MgZnSn2As4 [I-4, No. 82], point defect Si(As), 1-in-16 replacement; HSE06 (remark: doubtful: it includes the strain energy of another functional's geometry); energy of substitution: 2.0 eV